Simulation summary

Compound	System	Functional	Remark	Result
F⁻-induced rupture of the Si–Si bond in the model silicon cluster SiH(OH)2-SiH3 in water with NH4⁺ present	1 M pre-complexed etchant, +3 explicit H2O, associative route	DLPNO-CCSD(T)/CBS//B3LYP-D4 plus ωB97M-V/SMD solvation	this method missed its lab check; the change with temperature is unreliable	log10 of the reaction rate per bond in 1/s from the Eyring equation at 80 °C with the preassociated etchant complex at 1 M 3.4
aqueous oxidation of the Ge-Si bond of Ge(OH)-Si at a corner of a ten-atom cage cut from silicon and capped with H, as on a (111) face, with Si elsewhere (a cluster model of SiGe) by H2O2	3 additional explicit water molecules, 1 M etchant, stepwise oxidation	PBE0-D3(BJ)/SMD//B3LYP-D4	this method missed its lab check; the change with temperature is unreliable; ωB97M-V's barriers for Ge and SiGe are far above those from measured etch rates	log10 k (Eyring, per bond, k in s⁻¹, 80 °C, 1 M etchant) -1.5
Si-N cleavage by F⁻(aq) + NH4⁺(aq) in Si(NH2)(OH)2-NHSiH3 (SiN cluster model)	1 M pre-complexed etchant, +3 explicit H2O, associative route	LC-ωPBE-D3(BJ)/SMD//B3LYP-D4	this method missed its lab check; the change with temperature is unreliable; probably overstates the barrier, as another protonated group would leave first; ωB97M-V's Si-N barriers are far below those from measured etch rates	log10 of the reaction rate per bond in 1/s from the Eyring equation at 80 °C with the preassociated etchant complex at 1 M 4.4
H3O⁺-mediated Sc–N bond hydrolysis in Sc(OH)2(H2O)–NHSc(OH)2(H2O) (ScN cluster model) in aqueous solution	3 more waters included explicitly, 1 mol dm⁻³ etchant, proceeds by hydrolysis	ωB97M-V/C-PCM//B3LYP-D4	this method missed its lab check; the change with temperature is unreliable; the metal has fewer neighbors than in many solids, so may react far more easily than its film; the metal may hold too few waters; ωB97M-V's barriers on metals are below measured ones; forms with a further bridge, which can be much lower, were left out	log10 k (Eyring, per bond, k in s⁻¹, 80 °C, 1 M etchant) 4.8; log10 k (Eyring, per bond, k in s⁻¹, 160 °C, 1 M etchant) 6.1
water attack on the Si-O linkage in the Si(OSiH3)2F-OSiH3 cluster (a model of SiO2), assisted by acetic acid, in aqueous solution	extra explicit waters: 3, etchant: 1 M, mechanism: associative	ωB97M-V/C-PCM//B3LYP-D4	this method missed its lab check; the change with temperature is unreliable	log10 k (Eyring, per bond, k in s⁻¹, 80 °C, 1 M etchant) -0.2
the aqueous cleavage of the Ti-O bond of TiF3-OTi(OH)3 (a cluster model of TiO2) by H3PO4	3 further explicit waters, etchant at 1 mol/L, a path on which the metal first binds the new group	PBE0-D3(BJ)/SMD//B3LYP-D4	this method missed its lab check; the change with temperature is unreliable; the metal has fewer neighbors than in many solids, so may react far more easily than its film; the metal may hold too few waters; ωB97M-V's barriers on metals are below measured ones; forms with a further bridge, which can be much lower, were left out	log10 k (Eyring, per bond, k in s⁻¹, 80 °C, 1 M etchant) 5.8; log10 k (Eyring, per bond, k in s⁻¹, 160 °C, 1 M etchant) 7.0
the aqueous cleavage of the In-O bond of In(OH)2(H2O)-OIn(OH)2(H2O) (a cluster model of In2O3) by acid hydrolysis with H3O⁺	3 further explicit waters, etchant at 1 mol/L, hydrolysis	ωB97M-V/C-PCM//B3LYP-D4	this method missed its lab check; the change with temperature is unreliable; the metal has fewer neighbors than in many solids, so may react far more easily than its film; the metal may hold too few waters; ωB97M-V's barriers on metals are below measured ones; forms with a further bridge, which can be much lower, were left out	log10 k (Eyring, per bond, k in s⁻¹, 80 °C, 1 M etchant) 6.9; log10 k (Eyring, per bond, k in s⁻¹, 160 °C, 1 M etchant) 8.2
Zr-O bond scission of ZrF3-OSi(OH)3 by water in aqueous solution, as a cluster model of Zr silicate	hydrolytic cleavage in neat water with 3 additional explicit waters	r2SCAN-D4/SMD//B3LYP-D4	this method missed its lab check; the change with temperature is unreliable; the metal has fewer neighbors than in many solids, so may react far more easily than its film; the metal may hold too few waters; ωB97M-V's barriers on metals are below measured ones; forms with a further bridge, which can be much lower, were left out	decadic logarithm of the Eyring–Polanyi rate per bond in s⁻¹ at 80 °C in neat water 5.2; decadic logarithm of the Eyring–Polanyi rate per bond in s⁻¹ at 160 °C in neat water 6.6
Si-N bond breaking in silicon nitride (modeled by the cluster Si(NHSiH3)2(NH2)-NH2) by an aqueous etchant of HF plus H3PO4	1 M pre-complexed etchant, +3 explicit H2O, associative route	r2SCAN-D4/SMD//B3LYP-D4	this method missed its lab check; the change with temperature is unreliable; ωB97M-V's Si-N barriers are far below those from measured etch rates	log10 of the reaction rate per bond in 1/s from the Eyring equation at 80 °C with the preassociated etchant complex at 1 M 6.7; log10 of the reaction rate per bond in 1/s from the Eyring equation at 160 °C with the preassociated etchant complex at 1 M 8.2
Hf–O scission reaction between HCl and a water-solvated hafnium silicate cluster (Hf(OH)3-OSi(OH)3)	route starting with metal binding of the new group, in 1 M pre-associated etchant with 3 extra explicit solvent waters	r2SCAN-D4/SMD//B3LYP-D4	this method missed its lab check; the metal has fewer neighbors than in many solids, so may react far more easily than its film; the metal may hold too few waters; ωB97M-V's barriers on metals are below measured ones; forms with a further bridge, which can be much lower, were left out	log10 of the reaction rate per bond in 1/s from the Eyring equation at 25 °C with the preassociated etchant complex at 1 M 1.2
Ta2O5 etching in water (cluster TaO(OH)2-OTaO(OH)2, Ta-O bond broken by 2 HF)	route starting with metal binding of the new group, in 1 M pre-associated etchant with 3 extra explicit solvent waters	LC-ωPBE-D3(BJ)/SMD//B3LYP-D4	this method missed its lab check; the change with temperature is unreliable; rough, as its top isn't a saddle; the metal has fewer neighbors than in many solids, so may react far more easily than its film; the metal may hold too few waters; ωB97M-V's barriers on metals are below measured ones; forms with a further bridge, which can be much lower, were left out	log10 of the reaction rate per bond in 1/s from the Eyring equation at 80 °C with the preassociated etchant complex at 1 M 2.4
Si(OSiH3)3-NHSiH3 + H2F3⁻ reaction in water (Si–N cleavage, silicon oxynitride cluster model)	extra explicit waters: 3, etchant: 1 M, mechanism: associative	ωB97M-V/C-PCM//B3LYP-D4	this method missed its lab check; the change with temperature is unreliable; ωB97M-V's Si-N barriers are far below those from measured etch rates	log10 k (Eyring, per bond, k in s⁻¹, 80 °C, 1 M etchant) 1.6
Al–Sb bond cleavage in AlCl2(H2O)-SbH2 (a cluster model of AlSb) by OH⁻ in aqueous solution	3 more waters included explicitly, 1 mol dm⁻³ etchant, proceeds by hydrolysis	LC-ωPBE-D3(BJ)/SMD//B3LYP-D4	this method missed its lab check; the change with temperature is unreliable; the metal has fewer neighbors than in many solids, so may react far more easily than its film; the metal may hold too few waters; ωB97M-V's barriers on metals are below measured ones	log10 k (Eyring, per bond, k in s⁻¹, 80 °C, 1 M etchant) 8.3
the aqueous cleavage of the Hf-O bond of Hf(OH)3-OHf(OH)3 (a cluster model of HfO2) by HF2⁻	6 further explicit waters, etchant at 1 mol/L, a path on which the metal first binds the new group	r2SCAN-D4/SMD//B3LYP-D4	this method missed its lab check; the change with temperature is unreliable; the metal has fewer neighbors than in many solids, so may react far more easily than its film; the metal may hold too few waters; ωB97M-V's barriers on metals are below measured ones; forms with a further bridge, which can be much lower, were left out	log10 k (Eyring, per bond, k in s⁻¹, 80 °C, 1 M etchant) 5.1
HF2⁻-induced Ge–Ge cleavage of GeH2(GeH3)-GeH3 in water (cluster model for Ge)	no explicit water beyond the model, etchant concentration 1 mol·L⁻¹, direct mechanism, no adduct formed	PBE0-D3(BJ)/SMD//B3LYP-D4	this method missed its lab check; the change with temperature is unreliable; with so few waters the barrier may be far off; ωB97M-V's barriers for Ge and SiGe are far above those from measured etch rates	log10 k (Eyring, per bond, k in s⁻¹, 80 °C, 1 M etchant) -8.1
the aqueous cleavage of the Si-N bond of Si(OH)3-NHSiH3 (a cluster model of silicon nitride) by water	4 further explicit waters, in pure water, associative path	LC-ωPBE-D3(BJ)/SMD//B3LYP-D4	this method missed its lab check; the change with temperature is unreliable; ωB97M-V's Si-N barriers are far below those from measured etch rates	decadic logarithm of the Eyring–Polanyi rate per bond in s⁻¹ at 80 °C in neat water -1.4; decadic logarithm of the Eyring–Polanyi rate per bond in s⁻¹ at 160 °C in neat water -0.8
the aqueous cleavage of the Si-Ge bond of SiH2(OH)-GeH3 (a cluster model of SiGe) by F⁻	3 further explicit waters, etchant at 1 mol/L, associative path	DLPNO-CCSD(T)/CBS//B3LYP-D4 plus ωB97M-V/SMD solvation	this method missed its lab check; the change with temperature is unreliable; rough, as its top isn't a saddle; ωB97M-V's barriers for Ge and SiGe are far above those from measured etch rates	log10 k (Eyring, per bond, k in s⁻¹, 80 °C, 1 M etchant) 6.1
Si-H bond scission in Si(SiH3)F2-H by HF2⁻ and NH4⁺ in aqueous solution (model of silicon)	1 M pre-complexed etchant, +3 explicit H2O, associative route	DLPNO-CCSD(T)/CBS//B3LYP-D4 plus ωB97M-V/SMD solvation	this method missed its lab check; the change with temperature is unreliable	log10 of the reaction rate per bond in 1/s from the Eyring equation at 80 °C with the preassociated etchant complex at 1 M 4.7
GeF3-NH2 + OH⁻ reaction in water (Ge–N cleavage, cluster model of an oxidized Ge nitride surface)	extra explicit waters: 3, etchant: 1 M, mechanism: associative	ωB97M-V/C-PCM//B3LYP-D4	this method missed its lab check; the change with temperature is unreliable	log10 k (Eyring, per bond, k in s⁻¹, 80 °C, 1 M etchant) 6.3
the aqueous cleavage of the Si-O bond of SiF3-OSi(OH)3 (a cluster model of SiO2) by OH⁻	1 further explicit water, etchant at 1 mol/L, associative path	ωB97M-V/C-PCM//B3LYP-D4	this method missed its lab check; the change with temperature is unreliable; with so few waters the barrier may be far off	log10 k (Eyring, per bond, k in s⁻¹, 80 °C, 1 M etchant) -0.5
water-induced Si–H scission in SiH(OH)2-H under aqueous conditions	extra explicit H2O: 3, medium: pure water, mechanism: associative	ωB97M-V/C-PCM//B3LYP-D4	this method missed its lab check; the change with temperature is unreliable	decadic logarithm of the Eyring–Polanyi rate per bond in s⁻¹ at 80 °C in neat water -4.2; decadic logarithm of the Eyring–Polanyi rate per bond in s⁻¹ at 160 °C in neat water -2.6
Si–Si bond scission by HF2⁻ in water for the silicon model cluster Si(SiH3)F2–SiH3	cluster-continuum, 1 added explicit waters, etchant at 1 M, addition–elimination via an adduct	LC-ωPBE-D3(BJ)/SMD//B3LYP-D4	this method missed its lab check; the change with temperature is unreliable; with so few waters the barrier may be far off	log10 k (Eyring, per bond, k in s⁻¹, 80 °C, 1 M etchant) 0.0
rupture of the Si–N bond of Si(NH2)(OH)2-NHSiH3 (a molecular model of silicon nitride) by the HF2⁻ anion together with the NH4⁺ cation in water	1 M pre-complexed etchant, +3 explicit H2O, associative route	ωB97M-V/C-PCM//B3LYP-D4	this method missed its lab check; the change with temperature is unreliable; probably overstates the barrier, as another protonated group would leave first; ωB97M-V's Si-N barriers are far below those from measured etch rates	log10 of the reaction rate per bond in 1/s from the Eyring equation at 80 °C with the preassociated etchant complex at 1 M 4.1
Zr–O bond cleavage in Zr(OH)F2-OZr(OH)3 (a cluster model of ZrO2) by OH⁻ in aqueous solution	3 more waters included explicitly, 1 mol dm⁻³ etchant, proceeds by hydrolysis	r2SCAN-D4/SMD//B3LYP-D4	this method missed its lab check; the change with temperature is unreliable; the metal has fewer neighbors than in many solids, so may react far more easily than its film; the metal may hold too few waters; ωB97M-V's barriers on metals are below measured ones; forms with a further bridge, which can be much lower, were left out	log10 k (Eyring, per bond, k in s⁻¹, 80 °C, 1 M etchant) 4.6
SiH2(SiH3)–Br + HF reaction in water (Si–Br cleavage, cluster model of Si following a halogen etch)	extra explicit waters: 3, etchant: 1 M, mechanism: associative	DLPNO-CCSD(T)/CBS//B3LYP-D4 plus ωB97M-V/SMD solvation	this method missed its lab check; the change with temperature is unreliable; rough, as its top isn't a saddle	log10 k (Eyring, per bond, k in s⁻¹, 80 °C, 1 M etchant) 6.2
aqueous-phase attack of the HF2⁻ ion that cleaves the Si–N bond of Si(NH2)2(OH)-NHSiH3 (a cluster representing silicon nitride)	no additional explicit waters, 1 M etchant, associative pathway	ωB97M-V/C-PCM//B3LYP-D4	this method missed its lab check; the change with temperature is unreliable; probably overstates the barrier, as another protonated group would leave first; with so few waters the barrier may be far off; ωB97M-V's Si-N barriers are far below those from measured etch rates	log10 k (Eyring, per bond, k in s⁻¹, 80 °C, 1 M etchant) 2.4
the aqueous oxidation of the Si-Si bond of SiHF-Si on an edge of a ten-atom cage cut from silicon and capped with H, as on a (100) face (a cluster model of silicon) by H2O2 with F⁻	3 further explicit waters, etchant at 1 mol/L, its parts already together, multistep oxidation	ωB97M-V/C-PCM//B3LYP-D4	this method missed its lab check; the change with temperature is unreliable; B3LYP-D4 and ωB97M-V disagree, so the saddle may be misplaced	log10 of the reaction rate per bond in 1/s from the Eyring equation at 80 °C with the preassociated etchant complex at 1 M 2.8
attack of OH⁻(aq) that breaks the Ti–O bond of Ti(OH)3-OSi(OH)3 (a cluster representing titanium silicate)	3 more waters included explicitly, 1 mol dm⁻³ etchant, proceeds by hydrolysis	LC-ωPBE-D3(BJ)/SMD//B3LYP-D4	this method missed its lab check; the change with temperature is unreliable; the vibrations don't confirm a saddle; the metal has fewer neighbors than in many solids, so may react far more easily than its film; the metal may hold too few waters; ωB97M-V's barriers on metals are below measured ones; forms with a further bridge, which can be much lower, were left out	log10 k (Eyring, per bond, k in s⁻¹, 80 °C, 1 M etchant) 7.9
aqueous etch step in which F⁻ breaks the Si-O bond of Si(OH)3-OH	extra explicit waters: 2, etchant: 1 M, mechanism: associative	r2SCAN-D4/SMD//B3LYP-D4	this method missed its lab check; the change with temperature is unreliable	log10 k (Eyring, per bond, k in s⁻¹, 80 °C, 1 M etchant) 3.7
cleavage of the In–P bond by HF in water for the In(OH)2(H2O)-PH2 cluster model of InP	plus 6 explicit H2O, etchant conc. 1 M, route beginning with attachment of the incoming group to the metal	ωB97M-V/C-PCM//B3LYP-D4	this method missed its lab check; the change with temperature is unreliable; the metal has fewer neighbors than in many solids, so may react far more easily than its film; the metal may hold too few waters; ωB97M-V's barriers on metals are below measured ones	log10 k (Eyring, per bond, k in s⁻¹, 80 °C, 1 M etchant) -2.3
oxidation of the Ge–Si bond in the SiGe cluster model Ge(SiH3)(OH)2-SiH3 by H2O2 in aqueous solution	6 additional explicit water molecules, 1 M etchant, stepwise oxidation	ωB97M-V/C-PCM//B3LYP-D4	this method missed its lab check; ωB97M-V's barriers for Ge and SiGe are far above those from measured etch rates	log10 k (Eyring, per bond, k in s⁻¹, 25 °C, 1 M etchant) -3.3
aqueous oxidation of the Ge-Ge bond of GeH3-GeH3 (a cluster model of germanium) by H2O2 with HF	concerted oxidation pathway, 3 extra explicit waters, 1 mol L⁻¹ pre-associated etchant	PBE0-D3(BJ)/SMD//B3LYP-D4	this method missed its lab check; the change with temperature is unreliable; B3LYP-D4 and ωB97M-V disagree, so the saddle may be misplaced; ωB97M-V's barriers for Ge and SiGe are far above those from measured etch rates	log10 of the reaction rate per bond in 1/s from the Eyring equation at 80 °C with the preassociated etchant complex at 1 M -10.0